Simulation summary

Experiment gives AlN (P63mc) an ionisation energy of 9.5 eV (air-exposed epitaxial film, unchanged after sputter and anneal, synchrotron ARUPS). r²SCAN gives the (10-10) surface of wurtzite AlN [P63mc] a valence band maximum below the vacuum level of 5.79 eV.
r2SCAN+rVV10 gives the (11-2) surface of LaSbO4 [P21/c] a valence band maximum below the vacuum level of 6.74 eV.